Calculated properties

## SiH3Cl adsorbed on bare TiSi2(001), Strukturbericht type C54, molecular adsorption, coverage 0.64 nm⁻²
optB88-vdW results
remark: the slab relaxes otherwise than in r2SCAN+rVV10; the thin slab distorts; the surface is metastable, as it has a lower form; at best metastable, as a reacted form is lower in r2SCAN+rVV10
shortest bond from adsorbate Si to surface Ti: 2.61 Å